Computed values

crystal & space group & functional & r2SCAN bandgap divided by the mean electron effective mass [eV/mₑ] \\
\hline
Ag$_{2}$GeTe$_{2}$S & Cmc2$_{1}$ & r2SCAN+rVV10 & 1.91 \\